Computed values

Crystal, Symmetry, System, Theory, Remark, Result
monoclinic HfO2, P21/c, "Ba on Hf's site next to Ta on Hf's site, in its lowest form at each charge", HSE06 hybrid DFT, the spin is unsure; the pair may not be bound; the supercell may bias an open shell's anisotropy; not checked against measurements, "CTL (-2/-3) referenced to the valence band edge, cell volume changed hydrostatically by -1.5% 5.704 eV; CTL (-2/-3) referenced to the valence band edge, cell volume changed hydrostatically by +1.5% 5.549 eV; ε(-2/-3) − E_VBM at +2% biaxial (001) strain 5.485 eV; defect level E(-2/-3) − Ev, uniaxially stressed along [100] to -1% strain 5.684 eV; defect level E(-2/-3) − Ev, uniaxially stressed along [100] to +1% strain 5.569 eV"
zinc-blende GaP, F-43m, "Nb on Ga's site, in its lowest form at each charge", HSE06 hybrid DFT, not checked against measurements, "CTL (+1/0) referenced to the valence band edge, cell volume changed hydrostatically by -1.5% 0.514 eV; CTL (+1/0) referenced to the valence band edge, cell volume changed hydrostatically by +1.5% 0.527 eV; (+1/0) transition level above the valence band maximum under -2% biaxial (001) in-plane strain, for the lowest-energy orientation 0.488 eV; (+1/0) transition level above the valence band maximum under +2% biaxial (001) in-plane strain, for the lowest-energy orientation 0.429 eV; (+1/0) charge transition level above the VBM at -1% strain under uniaxial stress along [110], most favorable defect orientation 0.472 eV; (+1/0) charge transition level above the VBM at +1% strain under uniaxial stress along [110], most favorable defect orientation 0.497 eV"
ordered Hf0.5Zr0.5O2, "Pc, #7", "C_{O}–C_{O} pair, alloy with ordered site occupancies, energetically preferred defect structure taken separately for each charge", HSE06 hybrid DFT, its two charges lie on unlike sites or axes; not checked against measurements, "CTL (0/-2) referenced to the valence band edge, cell volume changed hydrostatically by -1.5% 4.077 eV; CTL (0/-2) referenced to the valence band edge, cell volume changed hydrostatically by +1.5% 4.089 eV; ε(0/-2) − E_VBM at -2% biaxial (001) strain 3.740 eV; ε(0/-2) − E_VBM at +2% biaxial (001) strain 4.416 eV; defect level E(0/-2) − Ev, uniaxially stressed along [100] to -1% strain 4.036 eV; defect level E(0/-2) − Ev, uniaxially stressed along [100] to +1% strain 4.126 eV"
Si2N2O, Cmc21, "C on N's site next to C on N's site, in its lowest form at each charge", HSE06 hybrid DFT, the supercell may bias an open shell's anisotropy; not checked against measurements, "CTL (0/-1) referenced to the valence band edge, cell volume changed hydrostatically by -1.5% 2.497 eV; CTL (0/-1) referenced to the valence band edge, cell volume changed hydrostatically by +1.5% 2.437 eV; ε(0/-1) − E_VBM at -2% biaxial (001) strain 2.590 eV; ε(0/-1) − E_VBM at +2% biaxial (001) strain 2.415 eV; defect level E(0/-1) − Ev, uniaxially stressed along [100] to -1% strain 2.503 eV; defect level E(0/-1) − Ev, uniaxially stressed along [100] to +1% strain 2.422 eV"
MgO, -, "vanadium substitutional on Mg, charge-state-specific ground-state geometry", HSE06 hybrid DFT, the supercell may bias an open shell's anisotropy; not checked against measurements, "CTL (+2/+1) referenced to the valence band edge, cell volume changed hydrostatically by -1.5% 1.788 eV; CTL (+2/+1) referenced to the valence band edge, cell volume changed hydrostatically by +1.5% 1.832 eV; (+2/+1) transition level above the valence band maximum under -2% biaxial (001) in-plane strain, for the lowest-energy orientation 1.726 eV; (+2/+1) transition level above the valence band maximum under +2% biaxial (001) in-plane strain, for the lowest-energy orientation 1.851 eV; (+2/+1) charge transition level above the VBM at -1% strain under uniaxial stress along [110], most favorable defect orientation 1.770 eV; (+2/+1) charge transition level above the VBM at +1% strain under uniaxial stress along [110], most favorable defect orientation 1.779 eV"
sapphire (Al2O3), -, "Cu_{i}–Mg_{Al} pair, charge-state-specific ground-state geometry", HSE06 hybrid DFT, the supercell may bias an open shell's anisotropy; not checked against measurements, "CTL (+1/0) referenced to the valence band edge, cell volume changed hydrostatically by -1.5% 3.301 eV; CTL (+1/0) referenced to the valence band edge, cell volume changed hydrostatically by +1.5% 3.310 eV; ε(+1/0) − E_VBM at -2% biaxial (001) strain 3.339 eV; ε(+1/0) − E_VBM at +2% biaxial (001) strain 3.040 eV; (+1/0) charge transition level above the VBM at -1% strain under uniaxial stress along [100], most favorable defect orientation 3.332 eV; (+1/0) charge transition level above the VBM at +1% strain under uniaxial stress along [100], most favorable defect orientation 3.291 eV"
alpha-quartz SiO2, P3221, "Al on Si's site next to Al on Si's site, in its lowest form at each charge", HSE06 hybrid DFT, the supercell may bias an open shell's anisotropy; not checked against measurements, "CTL (+1/0) referenced to the valence band edge, cell volume changed hydrostatically by -1.5% 0.214 eV; CTL (+1/0) referenced to the valence band edge, cell volume changed hydrostatically by +1.5% 0.184 eV; ε(+1/0) − E_VBM at -2% biaxial (001) strain 0.235 eV; ε(+1/0) − E_VBM at +2% biaxial (001) strain 0.185 eV; (+1/0) charge transition level above the VBM at -1% strain under uniaxial stress along [100], most favorable defect orientation 0.204 eV; (+1/0) charge transition level above the VBM at +1% strain under uniaxial stress along [100], most favorable defect orientation 0.180 eV"
β-Ga2O3, C2/m, "Zr on Ga's site next to interstitial H, in its lowest form at each charge", HSE06 hybrid DFT, the pair may not be bound; not checked against measurements, "CTL (+2/0) referenced to the valence band edge, cell volume changed hydrostatically by -1.5% 3.810 eV; CTL (+2/0) referenced to the valence band edge, cell volume changed hydrostatically by +1.5% 3.801 eV; ε(+2/0) − E_VBM at -2% biaxial (001) strain 3.871 eV; ε(+2/0) − E_VBM at +2% biaxial (001) strain 3.652 eV; defect level E(+2/0) − Ev, uniaxially stressed along [100] to -1% strain 3.823 eV; defect level E(+2/0) − Ev, uniaxially stressed along [100] to +1% strain 3.788 eV"